crystal & case & functional & remark & gas-phase electronic contribution to the activation free energy at 25 °C [kJ/mol] & implicit solvation contribution to the free energy barrier at 25 °C [kJ/mol] & ΔZPVE term in ΔG‡ (25 °C) [kJ/mol] & finite-temperature enthalpy correction to the Gibbs free energy barrier (without ZPVE) at 25 °C [kJ/mol] & entropic contribution (−TΔS‡) to the Gibbs free energy of activation at 25 °C [kJ/mol] \\
\hline
oxidation of the Si-Ge bond in the SiGe cluster model SiH(GeH$_{3}$)(OH)-GeH$_{3}$ by aqueous peracetic acid & microsolvated by 3 additional H2O, c(etchant) = 1 mol/L, oxidation in multiple steps & ωB97M-V/SMD//B3LYP-D4 & this method missed its lab check; ωB97M-V's barriers for Ge and SiGe are far above those from measured etch rates & 26.0 & -3.2 & 2.9 & 2.3 & 49.6 \\
aqueous-phase scission by HF of the In–N linkage in the [In(OH)$_{3}$–NH$_{2}$]⁻ cluster representing InN in basic solution & 3 extra explicit H2O, [etchant] = 1 M, incoming ligand coordinates to the metal first & ωB97M-V/SMD//B3LYP-D4 & this method missed its lab check; the metal has fewer neighbors than in many solids, so may react far more easily than its film; the metal may hold too few waters; ωB97M-V's barriers on metals are below measured ones & 42.8 & 5.7 & -4.8 & 1.1 & -5.1 \\
aqueous cleavage of the Ge-Ge bond of GeH2(GeH3)-GeH3 (a cluster model of germanium) by F⁻ with NH4⁺ & 3 extra explicit H2O, [preassociated etchant] = 1 M, direct route, no adduct & ωB97M-V/SMD//B3LYP-D4 & this method missed its lab check; ωB97M-V's barriers for Ge and SiGe are far above those from measured etch rates & 122.9 & -11.5 & -9.1 & 1.3 & 50.6 \\
Nb–N hydrolysis step in wet etching of surface-oxidized niobium nitride by aqueous acid (H3O⁺ on the NbO(OH)2-NHNbO(OH)2 cluster) & hydrolysis reaction, 3 additional explicit waters, etchant concentration 1 mol/L & ωB97M-V/SMD//B3LYP-D4 & this method missed its lab check; rough, as its top isn't a saddle; the metal has fewer neighbors than in many solids, so may react far more easily than its film; the metal may hold too few waters; ωB97M-V's barriers on metals are below measured ones; forms with a further bridge, which can be much lower, were left out & 57.8 & -5.7 & -14.7 & 3.2 & -8.9 \\
H$_{3}$PO$_{4}$-aided breaking of the Si-Si bond by H2O under aqueous conditions in silicon modeled as the cluster Si(SiH$_{3}$)F$_{2}$-SiH$_{3}$ & 3 additional explicit H₂O, etchant at 1 mol L⁻¹, associative reaction path & ωB97M-V/SMD//B3LYP-D4 & this method missed its lab check & 35.3 & 1.2 & -6.0 & -0.5 & 55.2 \\
aqueous cleavage of the Si-O bond of Si(OH)2-O in the ring Si(OH)2O(Si(OH)2O) (a cluster model of strained SiO2) by water & 3 additional explicit water molecules, pure water, associative mechanism & ωB97M-V/SMD//B3LYP-D4 & this method missed its lab check & -2.1 & 19.7 & -3.0 & -1.8 & 3.8 \\
aqueous cleavage of the Si-O bond of Si(CH3)3-OSi(OH)3 (a cluster model of a silylated oxide or low-k film) by NH3 & 3 extra explicit H2O, [etchant] = 1 M, direct route, no adduct & ωB97M-V/SMD//B3LYP-D4 & this method missed its lab check & 146.9 & -109.4 & 14.3 & -3.3 & 60.5 \\
Ge–H bond scission by HF$_{2}$⁻(aq) in the GeH(GeH$_{3}$)$_{2}$-H cluster model of germanium & 1 further explicit water, etchant at 1 mol/L, direct path with no adduct & ωB97M-V/SMD//B3LYP-D4 & this method missed its lab check; with so few waters the separated reactants lie too high, so the etchant seems too reactive; ωB97M-V's barriers for Ge and SiGe are far above those from measured etch rates & 29.7 & 59.0 & -2.6 & 2.2 & 46.2 \\
aqueous SiH$_{3}$-H + OH⁻ reaction (Si-H bond broken) & 3 additional explicit H₂O, etchant at 1 mol L⁻¹, associative reaction path & ωB97M-V/SMD//B3LYP-D4 & this method missed its lab check & -27.7 & 41.4 & 8.2 & -4.0 & 47.8 \\
reaction of the SiO$_{2}$ model cluster Si(OH)$_{3}$-OSi(OH)$_{3}$ with OH⁻ and N(CH$_{3}$)$_{4}$⁺ in water that breaks the Si–O bond & 3 additional explicit water molecules, 1 M preassociated etchant, associative pathway & ωB97M-V/SMD//B3LYP-D4 & this method missed its lab check & 50.3 & 10.4 & -8.8 & -6.3 & 12.7 \\
aqueous-phase acidic hydrolysis of the silicon–nitrogen bond by H$_{3}$O⁺ in silicon nitride modeled as the Si(NHSiH$_{3}$)(NH$_{2}$)$_{2}$-NHSiH$_{3}$ cluster & 3 additional explicit H₂O, etchant at 1 mol L⁻¹, associative reaction path & ωB97M-V/SMD//B3LYP-D4 & this method missed its lab check; probably overstates the barrier, as another protonated group would leave first; ωB97M-V's Si-N barriers are far below those from measured etch rates & 51.1 & 10.4 & -2.7 & -5.6 & 13.5 \\
HF-induced splitting of the Si–N bond in a water-solvated silicon nitride cluster (Si(NH$_{2}$)$_{3}$-NHSiF$_{3}$) & 3 additional explicit H₂O, etchant at 1 mol L⁻¹, associative reaction path & ωB97M-V/SMD//B3LYP-D4 & this method missed its lab check; probably overstates the barrier, as another protonated group would leave first; ωB97M-V's Si-N barriers are far below those from measured etch rates & 54.3 & 25.4 & 1.1 & -4.6 & 10.7 \\
aqueous cleavage of the B-O bond of [B(OH)F2-OSiH3]⁻ (a cluster model of borosilicate glass) by water (helped by H3PO4) & 3 more waters included explicitly, 1 mol dm⁻³ etchant, proceeds dissociatively & ωB97M-V/SMD//B3LYP-D4 & this method missed its lab check & -97.7 & 103.7 & 8.6 & -0.3 & 55.0 \\
the aqueous cleavage of the Si-Ge bond of SiH(GeH3)F-GeH3 (a cluster model of SiGe) by HF2⁻ & 3 further explicit waters, etchant at 1 mol/L, associative path & ωB97M-V/SMD//B3LYP-D4 & this method missed its lab check; rough, as its top isn't a saddle; B3LYP-D4 and ωB97M-V disagree, so the saddle may be misplaced; ωB97M-V's barriers for Ge and SiGe are far above those from measured etch rates & -56.2 & 47.6 & 2.3 & 1.5 & 50.9 \\
HCl-induced splitting of the Si–N bond in a water-solvated silicon nitride cluster (Si(NHSiH$_{3}$)$_{2}$F-NHSiH$_{3}$) & 3 additional explicit water molecules, 1 M preassociated etchant, associative pathway & ωB97M-V/SMD//B3LYP-D4 & this method missed its lab check; ωB97M-V's Si-N barriers are far below those from measured etch rates & 45.6 & 76.5 & -24.0 & 9.1 & -21.5 \\
aqueous cleavage of the Si-O bond of Si(CH3)3-OSi(OH)3 (a cluster model of a silylated oxide or low-k film) by HCl & 3 extra explicit H2O, [preassociated etchant] = 1 M, direct route, no adduct & ωB97M-V/SMD//B3LYP-D4 & this method missed its lab check & 59.6 & -25.3 & 9.9 & 2.3 & 49.1 \\
aqueous cleavage of the Zn-O bond of Zn(OH)(H2O)2-OGa(OH)2(H2O) (a cluster model of an oxide of In, Ga, Zn or Sn, such as IGZO or ITO) by HF with H3O⁺ & microsolvated by 3 additional H2O, c(preassociated etchant) = 1 mol/L, entering ligand first adds to the metal center & ωB97M-V/SMD//B3LYP-D4 & this method missed its lab check; the metal has fewer neighbors than in many solids, so may react far more easily than its film; the metal may hold too few waters; ωB97M-V's barriers on metals are below measured ones; forms with a further bridge, which can be much lower, were left out & 4.3 & 15.0 & 2.3 & -4.6 & 9.5 \\
hydrolysis of the Si-Si bond in SiH(SiH$_{3}$)F-SiH$_{3}$ (a cluster model of silicon) in aqueous solution & 3 additional explicit water molecules, pure water, associative mechanism & ωB97M-V/SMD//B3LYP-D4 & this method missed its lab check & 112.9 & -54.0 & -9.3 & 0.4 & 41.4 \\
the aqueous cleavage of the B-N bond of B(OH)2-NHSiH3 (a cluster model of SiBN) by F⁻ & 3 further explicit waters, etchant at 1 mol/L, associative path & ωB97M-V/SMD//B3LYP-D4 & this method missed its lab check & -1.1 & 15.6 & -0.7 & -4.0 & 62.7 \\
the aqueous cleavage of the Si-O bond of Si(CH3)2(OH)-OSiH3 (a cluster model of a low-k organosilicate) by H3PO4 & 3 further explicit waters, etchant at 1 mol/L, direct path with no adduct & ωB97M-V/SMD//B3LYP-D4 & this method missed its lab check & -38.8 & 69.1 & 6.4 & -4.9 & 65.9 \\
the aqueous cleavage of the Ga-O bond of Ga(OH)2(H2O)-OSi(OH)3 (a cluster model of a silicate of Ga) by HF with H3O⁺ & 3 further explicit waters, etchant at 1 mol/L, its parts already together, a path on which the metal first binds the new group & ωB97M-V/SMD//B3LYP-D4 & this method missed its lab check; the metal has fewer neighbors than in many solids, so may react far more easily than its film; the metal may hold too few waters; ωB97M-V's barriers on metals are below measured ones; forms with a further bridge, which can be much lower, were left out & 95.5 & -43.3 & -12.6 & -1.1 & 1.2 \\
the aqueous cleavage of the Si-C bond of Si(OSiH3)3-CH3 (a cluster model of a low-k organosilicate) by water (helped by ethylenediamine) & 3 further explicit waters, etchant at 1 mol/L, associative path & ωB97M-V/SMD//B3LYP-D4 & this method missed its lab check & 89.4 & 2.2 & 3.7 & -1.6 & 60.9 \\
the aqueous oxidation of the Si-Si bond of Si(OH)3-SiH3 (a cluster model of silicon) by H2O2 & 1 further explicit water, etchant at 1 mol/L, multistep oxidation & ωB97M-V/SMD//B3LYP-D4 & this method missed its lab check & 46.3 & 1.4 & 5.7 & -5.8 & 60.1 \\
aqueous oxidation of the Ge-Si bond of GeH-Si at a corner of a ten-atom cage cut from silicon and capped with H, as on a (111) face, with Si elsewhere (a cluster model of SiGe) by peracetic acid & microsolvated by 3 additional H2O, c(etchant) = 1 mol/L, oxidation in multiple steps & ωB97M-V/SMD//B3LYP-D4 & this method missed its lab check; ωB97M-V's barriers for Ge and SiGe are far above those from measured etch rates & 104.5 & -41.1 & -2.4 & 0.5 & 53.8 \\
Si(SiH$_{3}$)$_{3}$-Br + H2O (aqueous Si-Br cleavage assisted by H$_{3}$PO$_{4}$, cluster model of halogen-etched Si) & 3 additional explicit H₂O, etchant at 1 mol L⁻¹, associative reaction path & ωB97M-V/SMD//B3LYP-D4 & this method missed its lab check; rough, as its top isn't a saddle & -43.9 & 22.7 & 4.9 & 2.4 & 51.7 \\
the aqueous cleavage of the Ga-O bond of Ga(OH)2(H2O)-OZn(OH)(H2O)2 (a cluster model of an oxide of In, Ga, Zn or Sn, such as IGZO or ITO) by HF with H3O⁺ & 3 further explicit waters, etchant at 1 mol/L, its parts already together, a path on which the metal first binds the new group & ωB97M-V/SMD//B3LYP-D4 & this method missed its lab check; the metal has fewer neighbors than in many solids, so may react far more easily than its film; the metal may hold too few waters; ωB97M-V's barriers on metals are below measured ones; forms with a further bridge, which can be much lower, were left out & 110.9 & -39.1 & -6.2 & -3.7 & 6.7 \\
wet-etch reaction in which aqueous F⁻ breaks the Ge-H bond of a Ge(SiH$_{3}$)F$_{2}$-H cluster modeling SiGe & 3 additional explicit H₂O, etchant at 1 mol L⁻¹, associative reaction path & ωB97M-V/SMD//B3LYP-D4 & this method missed its lab check; ωB97M-V's barriers for Ge and SiGe are far above those from measured etch rates & 61.0 & 13.9 & -0.3 & -6.4 & 70.1 \\
Si–N bond-breaking reaction between OH⁻ and a cluster mimicking silicon nitride (Si(OH)$_{3}$-NH$_{2}$) under aqueous conditions & 4 additional explicit H₂O, etchant at 1 mol L⁻¹, associative reaction path & ωB97M-V/SMD//B3LYP-D4 & this method missed its lab check; ωB97M-V's Si-N barriers are far below those from measured etch rates & 62.0 & -2.6 & -8.6 & 1.2 & -4.8 \\
GeF$_{3}$-H oxidation at the Ge-H bond (oxidant: H$_{2}$O$_{2}$, solvent: water) & microsolvated by 3 additional H2O, c(etchant) = 1 mol/L, oxidation in multiple steps & ωB97M-V/SMD//B3LYP-D4 & this method missed its lab check; probably too high, as this functional overestimates saddles with a long O-O bond; ωB97M-V's barriers for Ge and SiGe are far above those from measured etch rates & 51.5 & -2.3 & 5.0 & -2.8 & 58.3 \\
F⁻-mediated splitting of Si(OH)$_{3}$-OSiF$_{3}$ (SiO$_{2}$ model cluster) at its Si–O bond under aqueous conditions & 3 additional explicit H₂O, etchant at 1 mol L⁻¹, associative reaction path & ωB97M-V/SMD//B3LYP-D4 & this method missed its lab check & -158.0 & 102.5 & 16.4 & -5.7 & 69.1 \\
aqueous cleavage of the Si-Ge bond of Si(OSiH3)3-GeH3 (a cluster model of SiGe under its native oxide) by HF & 3 additional explicit H₂O, etchant at 1 mol L⁻¹, associative reaction path & ωB97M-V/SMD//B3LYP-D4 & this method missed its lab check; ωB97M-V's barriers for Ge and SiGe are far above those from measured etch rates & 77.3 & -64.2 & 6.8 & -2.4 & 60.1 \\
aqueous-phase Si–Ge bond scission in the SiGe cluster model SiH$_{2}$(GeH$_{3}$)-GeH$_{3}$ by HF in the presence of acetic acid & 3 additional explicit water molecules, 1 M preassociated etchant, associative pathway & ωB97M-V/SMD//B3LYP-D4 & this method missed its lab check; ωB97M-V's barriers for Ge and SiGe are far above those from measured etch rates & 72.4 & -41.0 & 5.2 & 2.1 & 51.1 \\